## CH₃CCHCCH₃* on Co/Si-terminated CoSi(100)
rev-vdW-DF2 results
remark: this method missed its lab check
ΔE_form (ref. CH₄(g) and H₂(g)): 4.38 eV

## amorphous In-Ga-Zn oxide (In:Ga:Zn = 1:3:2), O atom (bonded to 2 Ga and 1 Zn; 3.44 Å from the defect) at interstitial H (charge -1; as a hydroxyl; nearest metals Zn at 2.4 Å, Zn at 2.5 Å, Zn at 2.8 Å, In at 2.9 Å and Ga at 2.9 Å)
LAK on r2SCAN geometries results
remark: such values missed their lab check; a learned potential made the glass; metals trap two of the electrons, and in HSE06 such forms are almost never as stable as charge +1
¹⁷O quadrupolar coupling constant C_Q: 4.72 MHz